We ran PBEsol on a neutral palladium vacancy (next to 9 Pd and 3 Pt) in Pd4Pt (R-3m) (palladium-rich, 35 atoms/cell) and found that its E_f is 1.26 eV.
We ran r2SCAN on a neutral mercury vacancy in laffittite (HgAgAsS3) (36-atom simulation cell, with respect to the elemental phases) and found that its E_f is 2.16 eV.